{"compound": "Co3Mg2Si (0001)", "space_group": "P63/mmc, no. 194", "method": "r²SCAN", "vacuum work function [eV]": 3.68}
{"compound": "Sc4Te4Se (001)", "space_group": "C2/m, no. 12", "method": "r²SCAN", "vacuum work function [eV]": 4.36}